## triclinic C12H12N2O16Yb2 [P-1]
r²SCAN+rVV10 results
shear modulus: 17.0 GPa
Young's modulus: 44.1 GPa
Poisson ratio: 0.30
density: 3.10 g/cm³
hydrostatic bulk modulus: 27.6 GPa
universal anisotropy index: 5.0

## Mo2Cr [Cmcm]
r²SCAN results
elastic constant (C11): 418 GPa
elastic constant (C12): 91.4 GPa
elastic constant (C13): 105 GPa
elastic constant (C22): 350 GPa
elastic constant (C23): 179 GPa
elastic constant (C33): 372 GPa

## tetragonal Ba2AgIn3Ga4 intermetallic [P-4m2]
r²SCAN results
mean Bader charge (Ba): 1.24 e
mean Bader charge (Ag): -0.46 e
mean Bader charge (In): -0.21 e
mean Bader charge (Ga): -0.35 e

## Cs3NdCr3O12 [C2/c]
r²SCAN results
electrons per atom (filled shells, O 2p): 4.7
band centre from the valence band top (filled shells, O 2p): -1.90 eV

## tetragonal CoPt6In intermetallic [P4/mmm]
r²SCAN results
calculated band gap: 0.00 eV

## orthorhombic CaRu2GeN [Cmcm]
r²SCAN results
states at the Fermi level per eV per atom of its element (Ca 3d): 0.25
states at the Fermi level per eV per atom of its element (Ru 4d): 0.85
states at the Fermi level per eV per atom of its element (Ge 4s): 0.041
states at the Fermi level per eV per atom of its element (Ge 4p): 0.19
states at the Fermi level per eV per atom of its element (N 2p): 0.23

## Ag2(SH)Cl [P4mm]
r²SCAN+rVV10 results
electron mass (in the ab plane): 0.28 m_e
electron mass (along c): 0.82 m_e

## monoclinic ZrTeS [Pm]
r²SCAN+rVV10 results
interband ε2 (0.5 eV): 18
interband ε2 (0.75 eV): 7.8
interband ε2 (1 eV): 7.3
interband ε2 (1.25 eV): 8.1
interband ε2 (1.5 eV): 7.0
interband ε2 (2 eV): 9.5